Q: What does revTPSS give for BaCaPdO3 (C2/c) (remark: doubtful: it includes the strain energy of another functional's geometry)?
A: The energy of mixing ΔE_mix (reference states: Ba2PdO3 and Ca2PdO3, both in space group Immm) is 72.47 meV/atom.